Simulation summary

1. La2H2Te2SeS (Pm): HSE (remark: doubtful: the cell and its end members may not have kept one structure) excess enthalpy over a mechanical mixture of Pm LaHTeSe and Pm LaHTeS 17.47 meV/atom